DFT results

TaNiIr(012) slab [Pnma, #62], without spin polarization by r2SCAN meta-GGA → surface formation energy 2.62 J m-2
Hf<sub>2</sub>ON<sub>2</sub> [P1, #1] by r2SCAN meta-GGA → total (electronic + ionic) dielectric constant 24.7
SrMn(CO3)2 [R32] by r2SCAN+U → total magnetic moment per atom 0.00 μB/atom
Ir<sub>2</sub>Si<sub>3</sub>Te<sub>3</sub> [R-3, #148] by r2SCAN+rVV10 → formation enthalpy -0.43 eV per atom
Ta<sub>3</sub>WN<sub>4</sub> [P-6m2, #187] by r2SCAN meta-GGA → electrical resistivity of a square nanowire 8 nm wide at 300 K (r2SCAN) 38.3 micro-ohm cm
Be<sub>4</sub>SeS<sub>3</sub> [P-43m, #215], temperature: 300, mass of: Se, mass: 32.1 by Boltzmann equation in the hybrid HSE06, with Se's mass set to 32.1 → wave-like tunneling fraction of κ<sub>L</sub> at 300 K from the HSE06 Boltzmann transport equation with one element's atomic mass altered 1.06 %, 4ph share of the total scattering rate of heat-carrying phonons at 300 K (HSE06 phonon BTE, mass substitution on one element) 5.0 %, median mean free path for heat conduction at 300 K from the phonon Boltzmann equation with HSE06 and a modified mass for one element 200.4 nm, a-axis lattice thermal conductivity at 300 K (BTE, HSE06, atomic mass of one element modified) 128.34 W/(m·K), κ<sub>L</sub> along b at 300 K (BTE, HSE06, one element's mass modified) 128.34 W/(m·K), c-axis κ<sub>L</sub> at 300 K (HSE06, phonon BTE, one element's mass modified) 128.34 W/(m·K)
MnCoRuSb [F-43m] by r2SCAN meta-GGA → formation enthalpy -0.18 eV per atom
AgPa3N4SeS [R3m] by HSE06 hybrid DFT → formation enthalpy -1.71 eV per atom
OsAs<sub>4</sub> [P2<sub>1</sub>/c, #14], carriers: electrons by HSE06 with spin-orbit coupling where it matters, over all directions → electron effective mass 0.34 m₀
CsSi<sub>3</sub>As<sub>3</sub> [Pmn2<sub>1</sub>, #31] by r2SCAN+rVV10 → formation enthalpy -0.32 eV per atom
Y<sub>2</sub>CrO<sub>5</sub> [Pnma, #62] by r2SCAN meta-GGA → computed bandgap 1.05 eV
Nb5Mo3 [Im-3m] by r2SCAN meta-GGA → formation enthalpy -0.09 eV per atom
Zn<sub>3</sub>NF<sub>3</sub> [Pm-3m, #221] by r2SCAN meta-GGA → mass per unit volume 5.81 g/cm^3, energy relative to the most stable decomposition products 50 meV per atom, cohesive energy 3.35 eV per atom
Ta<sub>4</sub>C<sub>3</sub> [R3m, #160] by the Boltzmann equation for a metal (r2SCAN, scaled by Ziman's formula, with PBEsol's spin-orbit correction) → phonon contribution to the resistivity at 77 K from Ziman's formula with the r2SCAN functional and any spin-orbit coupling (SOC) correction 8.77 micro-ohm cm
Ta<sub>2</sub>PtC [P6<sub>3</sub>/mmc, #194] by r2SCAN meta-GGA → elastic shear modulus 80 GPa, modulus of elasticity 218 GPa
ScGeSbTe<sub>4</sub> [Pnma, #62], temperature: 900, bands: hse06, doping: 19 by Boltzmann transport with scattering in proportion to the density of states (r2SCAN's bands fitted to HSE06's, with spin-orbit coupling) → Seebeck coefficient at 900 K and an electron concentration of 10¹⁹ cm⁻³ (scattering rate proportional to the DOS) -228 μV K⁻¹, Seebeck coefficient at 900 K and a hole concentration of 10¹⁹ cm⁻³ (scattering rate proportional to the DOS) 283 μV K⁻¹
η-Ti<sub>4</sub>Zn<sub>2</sub>N by r2SCAN meta-GGA → current spin polarization P (majority minus minority) 0.00 %, smallest unscreened plasma frequency for any polarisation direction 1.56 eV, intraband plasma frequency maximised over crystal directions 1.56 eV, ρλ 29.7 10⁻¹⁶ Ω m², product of bulk resistivity and mean free path along the most favourable axis 29.7 10⁻¹⁶ Ω m², worst-axis ρλ product 29.7 10⁻¹⁶ Ω m²
TlIn3S3 [Pnnm], temperature: 300 by r2SCAN meta-GGA → lattice thermal conductivity along the most conductive direction at 300 K (BTE, r2SCAN) 1.67 W/(m·K), lattice contribution to the thermal conductivity at 300 K (directional average, single isotope per element, r2SCAN + BTE) 1.02 W/(m·K), proportion of heat-carrying phonon scattering due to four-phonon interactions in an r2SCAN BTE calculation at 300 K 13.0 %, Λ<sub>50</sub> at 300 K (phonon BTE, r2SCAN) 14.2 nm, κ<sub>lat</sub> along the a axis at 300 K from the phonon Boltzmann equation in r2SCAN 0.55 W/(m·K), b-axis lattice thermal conductivity at 300 K from the Boltzmann transport equation with r2SCAN 0.82 W/(m·K)
chalcopyrite ZnGeP<sub>2</sub>(101) slab [I-42d, #122] by r2SCAN meta-GGA → surface formation energy 0.94 J m-2
LaSm2Th4N7 [P63/mmc] by r2SCAN, from the optical spectrum → ħω_p (Drude) 3.76 eV
MoB<sub>2</sub>O<sub>6</sub> [C2, #5], gap: HSE06, wavelength: 589, thickness: 500 by r2SCAN with independent particles and HSE06's gap, at long wavelengths → long-wavelength refractive index (IPA) 1.68, IPA birefringence Δn(0) in the static limit 0.040
T2-MgAl2C2 [P-3m1] by HSE06 hybrid DFT → computed minimum direct band gap 3.84 eV
Ta2BN [Cmcm] by r2SCAN meta-GGA → total magnetic moment per atom 0.00 μB/atom
NaSbO<sub>2</sub> [Pca2<sub>1</sub>, #29] by r2SCAN+rVV10 → mass per unit volume 4.41 g/cm^3, energy relative to the most stable decomposition products 21 meV per atom, cohesive energy 4.04 eV per atom